First-principles data

Compound & Symmetry & Functional & Hyperbolic spectral bandwidth Δ(ħω) [eV] & Absorptive part ε$_2$ of the interband dielectric function averaged from 800 to 2500 nm \\
\hline
La$_3$Ru$_3$Zn$_8$ & Immm & r2SCAN meta-GGA & 0.00 & 48 \\
Mg5Pt2 & Ibam & r2SCAN meta-GGA & 0.00 & 31 \\
LaIn$_2$Ga & P4/mmm & r2SCAN meta-GGA & 0.00 & 37 \\
Pd$_2$Pt$_5$B$_2$ & P$\bar{1}$ & r2SCAN meta-GGA & 0.00 & 43 \\
RhPtSn & P6$_3$/mmc & r2SCAN meta-GGA & 0.00 & 35 \\
Pd$_4$BiAs & P2$_1$/m & r2SCAN meta-GGA & 0.00 & 43 \\
Ag5Zn7 & C2/m & r2SCAN meta-GGA & 0.00 & 40 \\
Cu$_2$IrIn & P4/mmm & r2SCAN meta-GGA & 0.00 & 29 \\